First-principles data

With HSE06+BSE, we obtain for orthorhombic RbAgGaF5 in Pmmm a ground-state direct-exciton binding energy of 2.683 eV.
Calculations on trigonal ScAl7N8 in P3m1 with HSE06+BSE yield a ground-state direct-exciton binding energy of 0.448 eV, a first bright exciton energy E_X of 3.817 eV and a n_BSE(589 nm) of 2.252.
With G0W0+BSE, we obtain for cubic ZnO2 in Pa-3 (under biaxial strain of +1% in the (110) plane) a ground-state direct-exciton binding energy of 1.212 eV and a n_BSE(589 nm) of 1.833.
Calculations on h-BN in P63/mmc (+4.5% shear strain between [11-20] and [1-100]) with HSE06+BSE yield a ground-state direct-exciton binding energy of 0.783 eV, a first bright exciton energy E_X of 5.177 eV and a n_BSE(589 nm) of 2.190. Experimentally, unstrained BN (3-coordinated, P63/mmc) has a refractive index of 1.952 (at 589 nm, mean over crystal directions). Experimentally, unstrained BN (hexagonal, P63/mmc) has an exciton binding energy of 130 meV.
With HSE06+BSE, we obtain for monoclinic SiGeO4 in Cc (under biaxial strain of -0.8% in the (001) plane) a ground-state direct-exciton binding energy of 1.351 eV and a n_BSE(589 nm) of 1.624.
Calculations on monoclinic BaSrC2O6 in P21/m with HSE06+BSE yield a ground-state direct-exciton binding energy of 2.381 eV and a n_BSE(589 nm) of 1.730.
Calculations on cubic MgTiF6 in Fm-3m with G0W0+BSE yield a ground-state direct-exciton binding energy of 3.599 eV, a first bright exciton energy E_X of 6.726 eV and a n_BSE(589 nm) of 1.474.
With HSE06+BSE, we obtain for tetragonal NaGaGeO4 in I-4 a ground-state direct-exciton binding energy of 0.829 eV, a first bright exciton energy E_X of 4.520 eV and a n_BSE(589 nm) of 1.758.
Calculations on YVO4 in I41/amd with HSE06+BSE yield a ground-state direct-exciton binding energy of 1.082 eV, a first bright exciton energy E_X of 3.925 eV and a n_BSE(589 nm) of 2.118. Measurements on it find a refractive index of 2.1 (tetragonal, single crystal, average index).
Calculations on CsRbH4N2 in Pm (+3% biaxial strain in the (001) plane) with HSE06+BSE yield a ground-state direct-exciton binding energy of 1.002 eV and a first bright exciton energy E_X of 2.400 eV.
With HSE06+BSE, we obtain for tetragonal Cs2Li2SSe in P4mm a ground-state direct-exciton binding energy of 0.459 eV, a first bright exciton energy E_X of 2.957 eV and a n_BSE(589 nm) of 2.254.
Calculations on CsKGe2F6 in Pm with HSE06+BSE yield a ground-state direct-exciton binding energy of 1.755 eV, a first bright exciton energy E_X of 3.251 eV and a n_BSE(589 nm) of 1.760.
With HSE06+BSE, we obtain for trigonal RbAgZrF6 in P312 a ground-state direct-exciton binding energy of 3.126 eV.
With HSE06+BSE, we obtain for scheelite CaWO4 a ground-state direct-exciton binding energy of 1.438 eV, a first bright exciton energy E_X of 4.026 eV and a n_BSE(589 nm) of 2.083. Measurements on CaWO4 (I41/a) find a refractive index of 1.92 (scheelite, at 589 nm, mean index).
Calculations on KClF6 in R-3 (+0.75% uniaxial strain along [11-20]) with HSE06+BSE yield a ground-state direct-exciton binding energy of 2.800 eV and a first bright exciton energy E_X of 2.539 eV.
With HSE06+BSE, we obtain for tetragonal HfSiO4 in I-4m2 a ground-state direct-exciton binding energy of 1.201 eV and a n_BSE(589 nm) of 1.589.
Calculations on CaMgPO4F in C2/c with HSE06+BSE yield a ground-state direct-exciton binding energy of 1.034 eV and a n_BSE(589 nm) of 1.700. When it is measured, the refractive index is 1.594 (isokite, at 589 nm, monoclinic).
Calculations on vacancy-ordered double perovskite Cs2HfCl6 with HSE06+BSE yield a ground-state direct-exciton binding energy of 1.910 eV, a first bright exciton energy E_X of 4.108 eV and a n_BSE(589 nm) of 1.868.
With HSE06+BSE, we obtain for rhombohedral AlYO3 in R-3 a ground-state direct-exciton binding energy of 0.835 eV, a first bright exciton energy E_X of 5.657 eV and a n_BSE(589 nm) of 2.066. Measurements on AlYO3 (Pnma) find a refractive index of 1.97 (mean index).
Calculations on orthorhombic KHO in Cmc21 with HSE06+BSE yield a ground-state direct-exciton binding energy of 1.024 eV, a first bright exciton energy E_X of 4.871 eV and a n_BSE(589 nm) of 1.674. In the lab, KHO (orthorhombic) shows a refractive index of 1.497 (at 589 nm, greatest principal value).
With HSE06+BSE, we obtain for Sc2MgO4 in R3m a ground-state direct-exciton binding energy of 0.590 eV and a n_BSE(589 nm) of 1.958.
With HSE06+BSE, we obtain for M'-LuTaO4 in P2/c (under biaxial strain of +1.2% in the (100) plane) (remark: doubtful) a ground-state direct-exciton binding energy of 1.065 eV, a first bright exciton energy E_X of 5.300 eV and a n_BSE(589 nm) of 2.187.
With HSE06+BSE, we obtain for cubic NO2 in Im-3 (pressurized to 2 GPa) a ground-state direct-exciton binding energy of 3.521 eV and a first bright exciton energy E_X of 3.325 eV.
Calculations on rhombohedral Mg2ScTaO6 in R3 (under biaxial strain of +1.5% in the (0001) plane, other dimensions fixed) with HSE06+BSE yield a ground-state direct-exciton binding energy of 1.097 eV, a first bright exciton energy E_X of 5.086 eV and a n_BSE(589 nm) of 2.125.
Calculations on BaGeF6 in R-3m with HSE06+BSE yield a ground-state direct-exciton binding energy of 2.265 eV, a first bright exciton energy E_X of 7.078 eV and a n_BSE(589 nm) of 1.562.
With G0W0+BSE, we obtain for hexagonal Ca4N2ClI in P-6m2 (-2% [11-20] uniaxial strain) a ground-state direct-exciton binding energy of 0.645 eV, a first bright exciton energy E_X of 3.287 eV and a n_BSE(589 nm) of 2.305.
With HSE06+BSE, we obtain for ilmenite-type MgTiO3 a ground-state direct-exciton binding energy of 0.957 eV, a first bright exciton energy E_X of 4.446 eV and a n_BSE(589 nm) of 2.217. Experiment gives it a refractive index of 2.19 (geikielite (hexagonal), mean index).
With HSE06+BSE, we obtain for zircon-type LuVO4 in I41/amd (pressurized to 6 GPa) (remark: doubtful) a ground-state direct-exciton binding energy of 0.932 eV and a n_BSE(589 nm) of 2.216.
With HSE06+BSE, we obtain for trigonal SrCoO6Br in P312 a ground-state direct-exciton binding energy of 1.074 eV and a first bright exciton energy E_X of 2.151 eV.
Calculations on orthorhombic ZnV2O6 in Amm2 (under biaxial strain of +2% in the (001) plane, other dimensions fixed) with HSE06+BSE yield a ground-state direct-exciton binding energy of 1.447 eV and a first bright exciton energy E_X of 2.183 eV.
Calculations on calcite-type ZnCO3 (pressurized to 3 GPa) with HSE06+BSE yield a ground-state direct-exciton binding energy of 1.599 eV, a first bright exciton energy E_X of 6.074 eV and a n_BSE(589 nm) of 1.844. Experiment gives ZnCO3 (R-3c) at ambient pressure a refractive index of 1.7.
Calculations on rhombohedral Na2TiTeO6 in R3 (under biaxial strain of -1.6% in the (0001) plane) with HSE06+BSE yield a ground-state direct-exciton binding energy of 1.026 eV, a first bright exciton energy E_X of 3.716 eV and a n_BSE(589 nm) of 2.024.